Computed values

| compound | symmetry | system | functional | remark | result | measured |
|---|---|---|---|---|---|---|
| Na2Mn2CS | P4mm | - | DFT-LDA | - | magnetic moment 0.33 μB per atom | - |
| Hf₇CN₆ | R3̄m | biaxial ε_∥ = -1%, (0001) plane | DFT (PBEsol) | - | volume 11.3 Å³ per atom | - |
| ordered Hf₀.₅Zr₀.₅O₂ | Pban | biaxial ε_∥ = +2%, (100) plane | DFT (PBE) | - | longest distance from Zr to its first shell of neighbours 2.077 Å; strain normal to the (100) plane -0.800 % | - |
| Ni4ZnO5 | Immm | -0.75% biaxial strain in the (001) plane | DFT (PBEsol) | - | lattice constant a 2.911 Å; lattice constant b 4.156 Å; lattice constant c 14.76 Å; density 7.071 g/cm³; mean distance to the nearest neighbour 2.054 Å; shortest distance from Ni to its first shell of neighbours 2.046 Å | - |
| ordered ScGe₀.₅Si₀.₅ | Amm2 | biaxial ε_∥ = +1%, (001) plane | DFT (PBEsol) | - | longest distance from Sc to its first shell of neighbours 2.986 Å; strain normal to the (001) plane -0.296 % | - |
| ordered GeS₀.₅Se₀.₅ | - | 2D slab, isotropic in-plane strain of -1.2% | PET-OMat-S (machine-learned potential) | - | energy relative to the unstrained cell 1.803 meV/atom; mean in-plane stress, positive in tension -0.601 N/m | - |
| W₅Mo₂ | I4/mmm | (001) biaxial strain, ε_∥ = +2.4%, ε_⊥ = 0 | DFT (PBE) | - | mean distance to the nearest neighbour 2.796 Å; shortest distance from W to its first shell of neighbours 2.795 Å; longest distance from W to its first shell of neighbours 2.800 Å | - |
| Cu2GaAl2 | P3m1 | - | DFT (PBEsol) | - | density 5.723 g/cm³; mean distance to the nearest neighbour 2.456 Å; lattice constant a 4.110 Å; lattice constant c 4.974 Å; mean distance from the Cu site to its 11 nearest neighbours 2.602 Å | - |
| In5Ga3Te8 | C2 | - | AM05 | - | formation energy -0.25 eV per atom | - |
| NaCl-type CdS | - | - | HSE06 hybrid DFT | - | calculated smallest direct gap 2.421 eV | CdS (wurtzite, P63mc): band gap 2.42 eV (at Γ) |
| CdHgSSe | Pmm2 | - | r2SCAN meta-GGA | - | elastic Debye temperature 168.6 K | - |
| MoZrSe₄ | P6̄m2 | biaxial ε_∥ = -2%, (0001) plane | rev-vdW-DF2 | - | volume 22.0 Å³ per atom | - |
| ordered Ga₀.₅Al₀.₅Sb | Pmc2₁ | - | r²SCAN+D3(BJ) | - | calculated band gap 0.81 eV | - |
| In₈N₇P | Cm | - | r2SCAN meta-GGA | - | volume 16.7 Å³ per atom | - |
| BaSrTi₂O₆ | P4mm | (001) biaxial strain, ε_∥ = +3%, ε_⊥ = 0 | rigid-ion Morse (force field) | doubtful | energy relative to the unstrained cell 23.34 meV/atom; mean in-plane stress, positive in tension 9.208 GPa | - |
| MgH₄O₂Cl₂ | C2/m | [001], [010] shear strain component = +2.25% | GW (G0W0@PBE) | - | calculated smallest direct gap 8.451 eV | - |
| diamond cubic Sn | - | at 2 gigapascals | PBEsol+SOC | - | density of states within about 0.2 eV of the Fermi level 0.066 states/eV per atom | - |
| AuAlO₂ | R3̄m | - | GW (G0W0@PBE) | - | calculated band gap 1.57 eV | - |
| 4H-Ge | P6₃/mmc | biaxial ε_∥ = +4.5%, (0001) plane | DFT (PBEsol) | - | energy relative to the unstrained cell 38.12 meV/atom; mean in-plane stress, positive in tension 5.917 GPa | - |
| HfSi | Cmcm | - | DFT (PBEsol) | - | calculated band gap 0.00 eV | - |
| Ge₅C₃ | P4̄3m | - | DFT-LDA | - | shear modulus (Hill average) 113.7 GPa; Young's modulus (Hill average) 271.0 GPa; elastic constant C11 262.0 GPa; elastic constant C12 88.64 GPa; elastic constant C44 136.4 GPa | - |
| TiHf₂NbO₈ | Cmmm | biaxial ε_∥ = +2.4%, (001) plane | DFT (PBEsol) | - | magnetic moment 0.07 μB per atom | - |
| KInClBr | Amm2 | - | DFT-LDA | doubtful: it includes the strain energy of another functional's geometry | formation energy -1.41 eV per atom | - |
| Ti2CoNiSi2 | Amm2 | +1.5% biaxial strain in the (010) plane | DFT (PBEsol) | - | density of states within about 0.4 eV of the Fermi level 0.733 states/eV per atom; energy relative to the unstrained cell 6.103 meV/atom; mean in-plane stress, positive in tension 4.987 GPa | - |